r2SCAN meta-GGA run on ordered Na1.5Li0.5SrO2 [No. 8], -2% biaxial strain in the (100) plane finished: first-shell O bond distance (max.) = 2.635 Å, strain perpendicular to the (100) plane = 1.801 %
PET-MAD-S 1.6 (machine-learned potential) run on AuAlSeTe [No. 24] finished: cell volume per atom = 27.3 Å³/atom
rVV10 run on MgSn [No. 221] (remark: doubtful: it includes the strain energy of another functional's geometry) finished: formation energy = -0.06 eV/atom
r2SCAN meta-GGA run on TaNbWC3 [No. 42] finished: near-Fermi-level density of states (DOS, window half-width ≈ 0.4 eV) = 0.378 states/eV per atom
r2SCAN meta-GGA run on Ga2Al2N3Sb [No. 38] finished: density = 4.662 g cm⁻³, average distance from each atom to its closest neighbor = 1.990 Å, lattice parameter a = 3.208 Å, cell parameter along the b axis = 7.736 Å, c-axis lattice parameter = 10.25 Å, mean N-site bond distance (CN = 4) = 2.074 Å
r²SCAN+SOC run on ordered W0.5Mo1.5Nb [No. 123] finished: formation energy = -0.10 eV/atom
r2SCAN meta-GGA run on ordered HgS0.5Se0.25Te0.25 [No. 156] finished: density = 7.638 g cm⁻³, average distance from each atom to its closest neighbor = 2.624 Å, lattice parameter a = 4.346 Å, c-axis lattice parameter = 14.26 Å, mean Hg-site bond distance (CN = 4) = 2.670 Å
r²SCAN+D3(BJ) run on elemental selenium [No. 12], at 4 GPa finished: lowest zone-centre optic mode frequency (negative when imaginary) = 40.33 1/cm
r2SCAN meta-GGA run on AuAgS4 [No. 13] finished: polycrystalline transverse sound velocity = 1.829 km s⁻¹, ΘD (elastic) = 221.1 K
GGA-PBEsol run on TaAsO5 [No. 129], -3.6% uniaxial strain along [110] finished: cell volume per atom = 12.6 Å³/atom
HISS run on Zn3Al [No. 12], +2% biaxial strain in the (010) plane (remark: without LO-TO splitting) finished: highest-frequency Γ mode without LO–TO splitting = 261 1/cm
PET-OMAD-S (machine-learned potential) run on Zr2RuIn [No. 123] (remark: without LO-TO splitting) finished: highest-frequency Γ mode without LO–TO splitting = 207 1/cm
r2SCAN meta-GGA run on In3Ga2N4As [No. 160], +1.5% uniaxial strain along [0001] finished: lattice parameter a = 3.534 Å, c-axis lattice parameter = 44.74 Å, density = 6.331 g cm⁻³, average distance from each atom to its closest neighbor = 2.093 Å, shortest N–neighbor distance in the first coordination shell = 1.926 Å, first-shell N bond distance (max.) = 2.196 Å
GGA-PBEsol run on Mg5S4Te [I-4m2] finished: theoretical E_gap = 1.60 eV
GFN1-xTB (tight binding) run on InGa4P3As2 [Imm2] finished: ΘD (elastic) = 320.5 K
HSE06 hybrid DFT run on ordered K0.5Rb0.5ClF [No. 63] finished: theoretical E_gap = 4.66 eV